First-principles data

With PET-OMAD-S (machine-learned potential), we obtain for HfIrAuSn (I-4m2) a volume of 17.9 A^3/atom.

With DFT (PBEsol), we obtain for Sc3GaInN5 (Imm2) a volume of 11.1 A^3/atom.